Computed values

near-interface Si dangling bond with three O back-bonds at SiO2/Si-strained Si0.5Ge0.5(001), 3.6 Å into the amorphous SiO2 from interface 2, total charge 0, reaction: Si-H + HF → Si-F + H2
functional: r2SCAN+rVV10
remark: one path at one site in one model; the reactants have a lower arrangement; not checked against measurements
E_rel of the initial state (ref. charge-neutral passivated site alone and free HF): -0.17 eV

dangling bond on an As atom bonded to one Al, one Ga and one In, near the interface of Al2O3 with As-terminated In0.5Ga0.5As(001), 1.1 Å into the In0.5Ga0.5As from interface 1, the upper As-terminated (001) face of In0.5Ga0.5As against Al2O3, total charge 0, reaction: among the atoms of As-H + HF, a step that breaks As-H, Al-O and F-H and forms As-As, O-Al, O-Al, Al-O, Al-O and H-H
functional: r2SCAN+rVV10
remark: one path at one site in one model; an end point may not be fully relaxed; may include a change elsewhere in the stack; not checked against measurements
E_rel of the initial state (ref. charge-neutral passivated site alone and free HF): 0.02 eV
final-state energy minus the summed energies of the separate neutral passivated site and gas-phase HF molecule: -1.48 eV